Calculated properties

Sc3MnCu2Pb3 (Amm2) | r2SCAN meta-GGA | total magnetic moment per atom: 0.45 μ_B/atom